DFT results

[RPA@r2SCAN] SnGeTe₂ (Pm): E_mix (ref. GeTe and SnTe, both P3m1) = 9.877 meV per atom